Calculated properties

[DFT-r2SCAN] CoZn (Pm3̄m, no. 221), treated as non-magnetic: theoretical density = 9.07 g/cm3, cohesion energy = 2.92 eV/atom, density of states at the Fermi level = 0.978 per eV per atom
[DFT-r2SCAN] Al₄CO₄ (Cmc2₁, no. 36), (0 1 0) surface: E_surf = 1.46 J m-2